Computed values

Calculations on boron nitride (BN) (space group P63mc) (wurtzite-type, sheared along [1-100] on (0001) with the remaining stresses relaxed to zero) with r²SCAN (remark: past the first instability in r2SCAN) yield a minimum B–N distance at maximum stress among atoms that are neighbors in the unstrained crystal of 1.48 Å and a d_max(B–N) at peak stress over pairs that are neighbors at zero strain of 1.78 Å. Calculations on B migration by the interstitial mechanism in Ti2CN (space group I41/amd) (at the highest saddle for diffusion within the (001) plane, B next to 1 N and 1 C) with r²SCAN yield a shortest B-N interatomic distance of 1.40 Å, a shortest B-C interatomic distance of 1.48 Å, a distance from B to the nearest ideal Ti lattice site of 1.38 Å and a B jump distance of 1.65 Å. Calculations on boron trapped by the tantalum vacancy in Ta4N5 (space group I4/m) (B in 3-fold N coordination) with r²SCAN yield a shortest B-N interatomic distance of 1.49 Å and an off-centre distance of boron from the closest ideal tantalum site (vacated) of 1.00 Å.